Simulation summary

With DFT-PBEsol, we obtain for TaNb3Mo2 (space group P-3m1) a calculated density of 10.84 g cm⁻³, a mean distance to the closest neighbouring atom of 2.752 Å, a unit-cell edge length a of 4.566 Å, a length of lattice vector c of 5.529 Å, a mean Ta–neighbor distance (8 nearest neighbors) of 2.794 Å and a mean Mo–neighbor distance (8 nearest neighbors) of 2.781 Å.

Calculations on Ge4 Mo1 Si4 W3 (space group I4mm) with DFT-PBEsol yield a calculated density of 10.30 g cm⁻³, a mean distance to the closest neighbouring atom of 2.619 Å, a unit-cell edge length a of 4.601 Å, a length of lattice vector c of 16.00 Å, a mean W–neighbor distance (10 nearest neighbors) of 2.656 Å and a mean Mo–neighbor distance (10 nearest neighbors) of 2.653 Å.

Calculations on L12 PtAu3 (space group Pm-3m) with DFT-PBEsol yield a calculated density of 19.81 g cm⁻³, a mean distance to the closest neighbouring atom of 2.856 Å, a unit-cell edge length a of 4.039 Å, a mean Pt–neighbor distance (12 nearest neighbors) of 2.856 Å and a mean Au–neighbor distance (12 nearest neighbors) of 2.856 Å.

With DFT-PBEsol, we obtain for Na4Li2CdBr8 (space group I4/mmm) a calculated density of 3.687 g cm⁻³, a mean distance to the closest neighbouring atom of 2.835 Å, a unit-cell edge length a of 8.172 Å, a length of lattice vector c of 11.57 Å, a mean Na–neighbor distance (6 nearest neighbors) of 2.892 Å and a mean Li–neighbor distance (6 nearest neighbors) of 2.891 Å.

Calculations on As1 Ga5 In3 P6 Sb1 (space group Cm) with DFT-PBE yield a calculated density of 4.592 g cm⁻³, a mean distance to the closest neighbouring atom of 2.457 Å, a unit-cell edge length a of 26.89 Å, a b-axis lattice constant of 4.093 Å, a length of lattice vector c of 7.100 Å and a β (conventional cell) of 95.52 degrees.

With DFT-PBEsol, we obtain for TiHfZrNbO8 (space group Pmmm) a calculated density of 6.287 g cm⁻³, a mean distance to the closest neighbouring atom of 2.025 Å, a unit-cell edge length a of 3.126 Å, a b-axis lattice constant of 6.728 Å, a length of lattice vector c of 6.761 Å and a mean Hf–neighbor distance (6 nearest neighbors) of 2.073 Å.

With DFT-PBE, we obtain for Al8 Cu1 Pt3 Ta4 (space group Immm) a calculated density of 10.44 g cm⁻³, a mean distance to the closest neighbouring atom of 2.788 Å, a unit-cell edge length a of 5.663 Å, a b-axis lattice constant of 7.895 Å, a length of lattice vector c of 11.30 Å and a mean Cu–neighbor distance (12 nearest neighbors) of 2.807 Å.

With DFT-PBE, we obtain for Ba2 Hf1 O9 Sr1 Ti2 (space group P3m1) a calculated density of 6.469 g cm⁻³, a mean distance to the closest neighbouring atom of 2.150 Å, a unit-cell edge length a of 5.733 Å, a length of lattice vector c of 7.037 Å, a mean Ba–neighbor distance (12 nearest neighbors) of 2.872 Å and a mean Sr–neighbor distance (12 nearest neighbors) of 2.865 Å.

With DFT (LDA), we obtain for Ga2Al2P3N (space group I-42m) a calculated density of 3.651 g cm⁻³, a mean distance to the closest neighbouring atom of 2.103 Å, a unit-cell edge length a of 5.168 Å, a length of lattice vector c of 20.46 Å, a mean P–neighbor distance (4 nearest neighbors) of 2.330 Å and a mean N–neighbor distance (4 nearest neighbors) of 1.974 Å.

With DFT-PBEsol, we obtain for Al1 As2 Ga1 In2 P2 (space group Fmm2) a calculated density of 4.661 g cm⁻³, a mean distance to the closest neighbouring atom of 2.449 Å, a unit-cell edge length a of 8.114 Å, a b-axis lattice constant of 8.165 Å, a length of lattice vector c of 11.57 Å and a mean Ga–neighbor distance (4 nearest neighbors) of 2.428 Å.

With DFT-PBEsol, we obtain for Fe1 Mn1 Ni4 Pt2 (space group I4/mmm) a calculated density of 12.67 g cm⁻³, a mean distance to the closest neighbouring atom of 2.572 Å, a unit-cell edge length a of 5.154 Å, a length of lattice vector c of 7.259 Å, a mean Ni–neighbor distance (12 nearest neighbors) of 2.574 Å and a mean Pt–neighbor distance (12 nearest neighbors) of 2.574 Å.

With DFT-PBEsol, we obtain for Mo1 Si4 W1 (space group Cmmm) a calculated density of 8.139 g cm⁻³, a mean distance to the closest neighbouring atom of 2.591 Å, a unit-cell edge length a of 4.523 Å, a b-axis lattice constant of 7.822 Å, a length of lattice vector c of 4.523 Å and a mean W–neighbor distance (10 nearest neighbors) of 2.608 Å.

With DFT-r2SCAN, we obtain for As3 B12 Bi1 P6 Sb2 (space group Pm) a calculated density of 4.996 g cm⁻³, a mean distance to the closest neighbouring atom of 2.034 Å, a unit-cell edge length a of 5.880 Å, a b-axis lattice constant of 6.766 Å, a length of lattice vector c of 8.294 Å and a β (conventional cell) of 90.43 degrees.

With r2SCAN+D3(BJ), we obtain for Bi4 Br1 I3 (space group Cm) a calculated density of 6.756 g cm⁻³, a mean distance to the closest neighbouring atom of 3.039 Å, a unit-cell edge length a of 14.54 Å, a b-axis lattice constant of 4.337 Å, a length of lattice vector c of 10.64 Å and a β (conventional cell) of 108.2 degrees.

With DFT-PBEsol, we obtain for Ge1 O8 Zr3 (space group P2/m) a calculated density of 5.501 g cm⁻³, a mean distance to the closest neighbouring atom of 2.005 Å, a unit-cell edge length a of 4.743 Å, a b-axis lattice constant of 3.175 Å, a length of lattice vector c of 9.510 Å and a β (conventional cell) of 90.98 degrees.

With DFT-PBE, we obtain for Ge2 O6 Sn1 (space group C2) a calculated density of 4.237 g cm⁻³, a mean distance to the closest neighbouring atom of 1.789 Å, a unit-cell edge length a of 9.368 Å, a b-axis lattice constant of 5.059 Å, a length of lattice vector c of 5.953 Å and a β (conventional cell) of 90.36 degrees.